Calculated properties

formula	method	remark	bond dissociation enthalpy at 298 K [kJ mol⁻¹]	ΔS of reaction at T = 298 K and p = 1 bar [J/(mol K)]
gas-phase reaction Al(iPr)3 → Al(iPr)2 + iPr	PBE0-D3(BJ)	not checked against measurements	276.4	187